First-principles data

r2SCAN meta-GGA predicts that BaPt2Cd (R-3m, rhombohedral) has a calculated electronic band gap of 0.00 eV.
HISS gives Ti5Cu (Cmmm, orthorhombic) (on the lattice of V5Cu) a calculated electronic band gap of 0.00 eV.
r2SCAN meta-GGA gives NbTa2W3 (P4/mmm, tetragonal) a calculated electronic band gap of 0.00 eV.
HSE06 hybrid DFT gives KCN (Pnma, orthorhombic) (remark: doubtful: two programs disagree under PBEsol) a calculated electronic band gap of 6.88 eV.
TASK gives CsLiZn2P2 (P-3m1, trigonal) a calculated electronic band gap of 1.98 eV.
HSE06 hybrid DFT gives SrCO3 (R3m) (+1.5% uniaxial strain along [0001], other dimensions held) a calculated electronic band gap of 6.22 eV.
DD-r2SCANH gives AuAlTe2 (I-42d) a calculated electronic band gap of 1.20 eV.
HSE06 hybrid DFT gives HfTiBS (R3m, rhombohedral) a calculated electronic band gap of 0.00 eV.